| compound | system | method | remark | quadrupole coupling C_Q of ²H [MHz] | field-gradient asymmetry η |
|---|---|---|---|---|---|
| low-density a-InGaZnO4 (ρ = 5.53 g/cm³) | H atom (neighbours Zn at 1.63 Å (which has 3 O), Zn at 1.74 Å (3 O), In at 2.30 Å (4 O); nearest O at 2.49 and 2.76 Å) at interstitial H (charge -1; as H on metal; nearest metals Zn at 1.6 Å, Zn at 1.7 Å, In at 2.3 Å, Ga at 3.3 Å and Zn at 3.5 Å) | LAK on r2SCAN geometries | such values missed their lab check, which had only other elements; a learned potential made the glass; usually not the lowest form at this charge | 0.071 | 0.47 |